crystal, space group, method, result
SrCa₂SnS₄, P2/m, r²SCAN+rVV10, average electron effective mass 0.48 m0
RbKThBr₆, P3̄1c, r²SCAN+rVV10, valence-band hole effective mass within the ab plane 13 m0; hole effective mass along the c axis 3.1 m0